First-principles data

Formula & Symmetry & Case & Method & Remark & Mean outward NN displacement Δr around the defect [angstrom] & Maximum host-atom displacement Δr$_{max}$ [angstrom] \\
\hline
In$_{2}$PAs & Cc & neutral vacant indium site (site 2 of 4), 32-atom supercell & r2SCAN & - & -0.153 & 0.281 \\
Cd5HgS4Se2 & P3m1 & neutral Cd vacancy (site 4 of 5), 36-atom cell & r2SCAN & - & -0.021 & 0.128 \\
K$_{2}$AuSb & Cmcm & neutral gold-on-potassium antisite, 32-atom supercell & r2SCAN & - & -0.114 & 1.348 \\
Hf2SnSb3 & P-4m2 & neutral Sn vacancy, 24-atom cell & r2SCAN & - & -0.070 & 0.198 \\
In$_{3}$Al$_{3}$N$_{5}$P & Cm & neutral vacant aluminum site (site 2 of 3), 36-atom supercell & r2SCAN & - & 0.477 & 0.604 \\
In$_{2}$PSb & P3m1 & neutral vacant phosphorus site (site 1 of 3), 36-atom supercell & PBEsol & - & -0.376 & 1.398 \\
Ba$_{2}$Mg$_{4}$Sn$_{3}$Bi & P$\bar{4}$m2 & neutral vacant tin site (5-fold site), 30-atom supercell & r2SCAN & - & -0.030 & 0.350 \\
VNi$_{2}$Ga & P6$_{3}$/mmc & neutral vacant gallium site, 32-atom supercell & r2SCAN & - & -0.103 & 0.105 \\
CdZn5SeTe5 & P3m1 & neutral Se-on-Te antisite (site 3 of 5), 36-atom cell & r2SCAN & - & -0.137 & 0.147 \\
double perovskite Ca$_{2}$OsInO$_{6}$ & - & neutral calcium-on-indium antisite, 40-atom supercell & r2SCAN & not the ground state & 0.085 & 0.096 \\
Cu$_{5}$Si & P$\bar{6}$2m & neutral vacant silicon site, 36-atom supercell & r2SCAN & - & -0.015 & 0.027 \\
Sn$_{3}$PtS$_{7}$Te & R3m & neutral vacant sulfur site (site 2 of 3), 24-atom supercell & HSE06 & - & 0.073 & 0.486 \\